Calculated properties

rev-vdW-DF2 predicts that the reaction Ir(EtCp)(cod)(g) + 2 chd(g) → Ir(s) + cyclo[C(CHCH3)CHCHCHCH](g) + 10/3 C6H6(g) + 9/2 H2(g) (chd: 1,3-cyclohexadiene, cod: 1,5-cyclooctadiene) (remark: this method missed its lab check, putting depositions too far uphill) has a reaction energy without zero-point or thermal corrections of 0.99 eV, a ΔG_rxn (200 °C, each gas at 1 bar) of -3.84 eV, a ΔG_rxn (300 °C, each gas at 1 bar) of -4.64 eV and a ΔG_rxn (400 °C, each gas at 1 bar) of -5.45 eV.
r2SCAN+rVV10//rev-vdW-DF2 gives the reaction 3 Ir(CH2CHCH2)3(g) + 5 SiH3N(CH3)2(g) → Ir3Si5(s) + 32/3 CH3CHCH2(g) + 5 HCN(g) + 21/2 H2(g) (remark: this method missed its lab check, putting depositions too far uphill) a reaction energy without zero-point or thermal corrections of 0.82 eV, a ΔG_rxn (200 °C, each gas at 1 bar) of -13.43 eV, a ΔG_rxn (300 °C, each gas at 1 bar) of -16.04 eV and a ΔG_rxn (400 °C, each gas at 1 bar) of -18.65 eV.
RPBE//rev-vdW-DF2 predicts that the reaction Mo(acac)3(g) + 9 H2O2(g) → Mo(s) + 9 CO2(g) + 6 CO(g) + 39/2 H2(g) (acac: acetylacetonate) (remark: this method missed its lab check, putting depositions too far uphill) has a reaction energy without zero-point or thermal corrections of -15.26 eV, a ΔG_rxn (200 °C, each gas at 1 bar) of -34.41 eV, a ΔG_rxn (300 °C, each gas at 1 bar) of -37.52 eV and a ΔG_rxn (400 °C, each gas at 1 bar) of -40.66 eV.
optB88-vdW//rev-vdW-DF2 gives the reaction Ta(N(CH3)2)5(g) + 3/2 [AlI3]2(g) + 2 H2(g) → Al3Ta(s) + 5 CH3NCH2(g) + 9 HI(g) (remark: this method missed its lab check, putting depositions too far uphill) a reaction energy without zero-point or thermal corrections of 16.34 eV, a ΔG_rxn (200 °C, each gas at 1 bar) of 8.29 eV, a ΔG_rxn (300 °C, each gas at 1 bar) of 6.86 eV and a ΔG_rxn (400 °C, each gas at 1 bar) of 5.44 eV.
r2SCAN+rVV10//rev-vdW-DF2 predicts that the reaction Ir(acac)3(g) + Al(CH3CH(CH2)CH3)3(g) → IrAl(s) + 9/2 CH2CCHCCH(g) + 3/2 CO2(g) + 3 CO(g) + 15 H2(g) (acac: acetylacetonate) (remark: this method missed its lab check, putting depositions too far uphill) has a reaction energy without zero-point or thermal corrections of 29.09 eV, a ΔG_rxn (200 °C, each gas at 1 bar) of 9.93 eV, a ΔG_rxn (300 °C, each gas at 1 bar) of 6.74 eV and a ΔG_rxn (400 °C, each gas at 1 bar) of 3.52 eV.
RPBE//rev-vdW-DF2 predicts that the reaction 11/2 [Al(N(CH3)2)3]2(g) + 2 TaF5(g) → Ta2Al(s) + 10 Al(N(CH3)2)2F(g) + 13 CH3NCH2(g) + 13/2 H2(g) (remark: this method missed its lab check, putting depositions too far uphill) has a reaction energy without zero-point or thermal corrections of 16.36 eV, a ΔG_rxn (200 °C, each gas at 1 bar) of -4.11 eV, a ΔG_rxn (300 °C, each gas at 1 bar) of -7.83 eV and a ΔG_rxn (400 °C, each gas at 1 bar) of -11.54 eV.
RPBE//rev-vdW-DF2 predicts that the reaction Ti(N(CH3)2)3Cp(g) + Al(CH3)3(g) → TiAl(s) + 15/4 C2H4(g) + 3 HCN(g) + 7/2 CH4(g) (remark: this method missed its lab check, putting depositions too far uphill) has a reaction energy without zero-point or thermal corrections of 3.97 eV, a ΔG_rxn (200 °C, each gas at 1 bar) of -2.29 eV, a ΔG_rxn (300 °C, each gas at 1 bar) of -3.47 eV and a ΔG_rxn (400 °C, each gas at 1 bar) of -4.63 eV.
r2SCAN+rVV10//rev-vdW-DF2 predicts that the reaction Ru(C6H6)(chd)(g) + Al(CH3)3(g) + 3/14 H2(g) → RuAl(s) + chd(g) + 8/7 C6H6(g) + 15/7 CH4(g) (chd: 1,3-cyclohexadiene) (remark: this method missed its lab check, putting depositions too far uphill) has a reaction energy without zero-point or thermal corrections of -3.29 eV, a ΔG_rxn (200 °C, each gas at 1 bar) of -4.30 eV, a ΔG_rxn (300 °C, each gas at 1 bar) of -4.51 eV and a ΔG_rxn (400 °C, each gas at 1 bar) of -4.72 eV.